DFT results

formula  symmetry  system  method  remark  result
neutral Si–N bond hydrolysis in Si(CH3)(OH)2–NHSiH3 (SiCN cluster model) in water  -  associative pathway in pure water, 3 extra explicit H2O  ωB97M-V/C-PCM//B3LYP-D4  this method missed its lab check; ωB97M-V's Si-N barriers are far below those from measured etch rates  effective activation Gibbs energy at 25 °C (maximum rise above the lowest preceding minimum, reactants included) 101.0 kJ mol⁻¹; log10 of the Eyring rate constant per bond (s⁻¹) in pure water at 25 °C -4.9
MoOF(a) → MoF(a) + O(a) on the Mo(111) facet  -  -  rev-vdW-DF2  this method missed its lab check  E_a from the adsorbed reactant 0.81 eV
rearranged form of amorphous InGaZnO4 with OH, after replacing 3.4 OH per nm² by F  -  removal of one surface atom as ZnF2(g), 1.16 nm² cell  HSE06//r2SCAN+rVV10  not checked against measurements; an upper bound; one patch of a glass that a learned potential made  ΔE_removal at the most favorable site found, with any ligands drawn from the surface 3.66 eV
gas-phase dissociative ionization e⁻ + SeH(SiMe3) → SeH⁺ + SiMe3 + 2 e⁻  -  -  r2SCAN-D4//ωB97X-D3(BJ)  not checked against measurements  thermodynamic energy threshold E_thr at 0 K 13.23 eV
monoclinic HZO (HfZrO4)  Pc, No. 7  Y-for-Zr substitution paired with H at an interstitial site, polar orthorhombic phase, Hf and Zr in alternate (001) planes, charge 0, atom: O with 1 Hf at 2.06 Å, 1 Zr at 2.08 Å and 1 Y at 2.15 Å, 2.1 Å from the defect  DFT (r2SCAN)  -  O Bader charge q (ground state) -1.34 e; change in O Bader charge relative to the perfect crystal -0.02 e
H interstitial in amorphous In-Ga-Zn-O (In:Ga:Zn = 2:1:2)  -  S7 (161-atom structural model)  DFT (r2SCAN)  a learned potential made the glass; not checked against measurements; the RPA puts such levels lower in energy; the trap may ionise in a larger cell  E_C − ε(+1/-1) with each charge state at its lowest-energy site -0.70 eV
lone Na adatom on a suspended h-BN sheet, one layer thick, with a tetravacancy of one N and its three neighbours, its 6 edge atoms each saturated with one H  -  -  r2SCAN+rVV10  not checked against measurements  E_b for penetration through the sheet, from the landing site 1.21 eV
the reaction Ti(NH3)I* → Ti(NH3)* + I* on N/Ti-terminated TiN(100)  -  -  harmonic transition-state theory on rev-vdW-DF2  this method missed its lab check on barriers  log10 of the forward rate coefficient in s⁻¹ at 200 °C 2.5; log10 of the forward rate coefficient in s⁻¹ at 300 °C 4.5; log10 of the forward rate coefficient in s⁻¹ at 400 °C 5.9
a-In-Zn-O (In:Zn = 1:2) containing an H_i defect  -  charge state +1, H forms a hydroxyl on an O with two Zn neighbours (2.11, 2.13 Å) and one In (2.32 Å), nearest other O 1.89 Å from H  DFT (r2SCAN)  a learned potential made the glass; this method's wavenumbers just missed their lab check  calculated harmonic O-H stretch frequency 3289 cm⁻¹; r(O–H) 0.989 Å; Bader charge of the hydrogen atom 0.60 e
amorphous SiO2 with 4.1×10¹⁴ OH/cm²  -  (cyclopentadienyl)tris(dimethylamido)hafnium adsorbed on a full inhibitor layer of bis(dimethylamino)dimethylsilane (bound by SiMe2(NMe2)2 + H* → SiC4H12N* + C2H7N; 2.1 per nm²), less one molecule per cell,, supercell area of 1.45 nm²  optB88-vdW//r2SCAN+rVV10  not checked against measurements; one patch of a glass that a learned potential made; the reference layer relaxed to a lower form; the slab has a lower form  molecular adsorption energy (negative if bound) -1.17 eV
hydroxylated monoclinic HfO2(-111), with 2.3 terminal OH and 2.3 bridging OH per nm²  -  C atom (in C4H10O3P; bonded to 2 H and 2 C; one of 2 alike) of reacted BuPO3H2 (split into C4H10O3P (on Hf) and H (on O)), coverage 0.76 per nm²  PBEsol ΔSCF on r2SCAN+rVV10 geometries  its lab check passed, but had no case like this; other products may be lower  C 1s binding energy (referenced to the vacuum level of the adsorbate-free surface, calibrated to one measured line) 290.49 eV
formation of 2 bromine adatoms from adsorbed Br2 on silicon-terminated tetragonal MoSi2(112)  -  -  r2SCAN+rVV10//rev-vdW-DF2  the same calculation in rev-vdW-DF2 missed its lab check; the path may rise further; only an estimate, as no saddle converged  E_a from the adsorbed reactant 0.03 eV; transition-state energy referenced to the vapour-phase reactant -1.54 eV
OH adsorbed on the W(110)(2×1)-O surface with O in threefold hollows at 1/2 ML  -  molecularly adsorbed at 0.88 per nm²  r2SCAN+rVV10  -  E_def(surface) 0.14 eV; adsorbate distortion energy 0.01 eV; interaction energy (E_int) of the distorted fragments, adsorbate and surface -4.42 eV; adsorption energy contribution from nonlocal vdW correlation -0.17 eV; change in zero-point vibrational energy on adsorption 0.14 eV; largest harmonic wavenumber of the adsorbed species 3686 cm⁻¹
cubic BaPtAs  P213, No. 198  r²SCAN geometry  hybrid DFT (HSE06)  without dispersion, so weakly bound layers or chains may lie too far apart  product of bulk resistivity and electron mean free path, ρ₀λ, for constant mean free path 78.8 ×10⁻¹⁶ Ω m²
In-Ga-Zn oxide (amorphous, 1:4:1 metal atomic ratio)  -  Ga atom (bonded to 5 O; 3.74 Å from the defect) at an O vacancy (charge 0; the missing O was bonded to 1 In and 2 Ga; nearest metals Ga at 1.3 Å, Ga at 1.6 Å, In at 2.2 Å, In at 3.4 Å and Ga at 3.4 Å)  DFT (r2SCAN)  not checked against measurements; a learned potential made the glass; with the core hole its sign may differ  Ga 1s binding energy shift without final-state effects, relative to the Ga average in the defect-free film -0.04 eV; initial-state gallium 1s core-electron binding energy minus that of the same atom without the defect -0.23 eV
isolated system of one neutral oxygen atom and one neutral chromium atom  -  zero of energy at infinitely separated atoms, lowest electronic state obtained  scalar-relativistic r2SCAN  not checked against measurements  interatomic potential at 0.9 Å 35.10 eV; interatomic potential at 1 Å 18.79 eV; interatomic potential at 1.1 Å 8.768 eV; interatomic potential at 1.2 Å 2.488 eV; interatomic potential at 1.3 Å -1.390 eV; interatomic potential at 1.4 Å -3.508 eV
Si0.5Ge0.5(100)-(2×1), with one Cl on each dimer atom  -  recoil ejection of GeCl from the surface, kick along the outward normal to the group GeCl as a whole, which has 2 Ge-Ge and 1 Ge-Si bonds to the surface and whose Ge lies 2.05 Å below the highest atom, 1.22 nm² cell at 0 K, one trajectory after a recoil of 7.011 eV  r2SCAN molecular dynamics  -  vertical displacement of GeCl at 171.98 fs 3.54 Å; vertical displacement of GeCl at 215.7 fs 4.01 Å
Co(iPr-amd) adsorbed on Co(0001)  -  iPr-amd: N,N'-diisopropylacetamidinate  rev-vdW-DF2  -  net QTAIM charge on the adsorbate -0.16 e; ΔΦ (after minus before adsorption) at one adsorbate per 1.33 nm² -1.42 eV; highest-frequency harmonic mode of the adsorbate 3057 cm⁻¹
gas-phase reaction NbF4(NEtMe) → NbF4 + NEtMe  -  -  a collision-limit estimate on ωB97M-V//PBE0-D3(BJ)  not checked against measurements  upper-bound log10 k(p→∞) at 200 °C, with k in s⁻¹ -12.5; upper-bound log10 k(p→∞) at 300 °C, with k in s⁻¹ -6.9; upper-bound log10 k(p→∞) at 400 °C, with k in s⁻¹ -2.9
the reaction SiF* + H* → HF* + Si* on Si-terminated tetragonal WSi2(112)  -  -  optB88-vdW//rev-vdW-DF2  not checked against measurements; the surface itself rearranges  reaction energy E_rxn, non-interacting separate adsorbates 1.50 eV
orthorhombic GeAsSe  Pnna, No. 52  C at an interstitial site, Δμ_i = 0 for all elements, relative to the elemental phases  hybrid DFT (HSE06)  a lower state may be missing; not checked against measurements  defect formation enthalpy with the Fermi energy at midgap 3.35 eV; thermodynamically stable charge state at E_F = E_VBM + E_g/2 0.00 e; formation energy in the +1 charge state with the Fermi level at the valence band maximum 2.39 eV; formation energy in the 0 charge state with the Fermi level at the valence band maximum 3.35 eV; formation energy in the -2 charge state with the Fermi level at the valence band maximum 6.94 eV
W vacancy in freestanding monolayer 2H-WS2  -  -  hybrid DFT (HSE06)  a charge is only barely stable; such values missed their lab check  ε(−1/−2) − E_v 2.31 eV; E_c − ε(−1/−2) 0.05 eV; vacuum-aligned ε(-1/-2) -3.80 eV
Ga2O3 (amorphous)  -  O atom (bonded to 3 Ga; 2.64 Å from the defect) at an O vacancy holding one H (charge +1; as H on metal; the missing O was bonded to 3 Ga; nearest metals Ga at 1.7 Å, Ga at 2.5 Å, Ga at 2.6 Å, Ga at 3.6 Å and Ga at 3.6 Å)  HSE06 on r2SCAN geometries  such values missed their lab check; a learned potential made the glass; includes a lasting rearrangement of the glass  oxygen-17 quadrupolar coupling C_Q 6.52 MHz
wurtzite Al0.67Sc0.33N alloyed with Ti at 4.17% of the metal sites and C at 4.17% of the non-metal sites  -  zero external stress, single Al30Sc16Ti2C2N46 SQS cell, concerted ferroelectric switching via layered hexagonal geometry  DFT (PBEsol)  not checked against measurements  polarization switching barrier 42.8 meV per formula unit; ΔE(reversed − initial), same dopant site occupancy 8.7 meV per formula unit; spontaneous polarization P_s (half the switched charge along c) 102.3 μC/cm2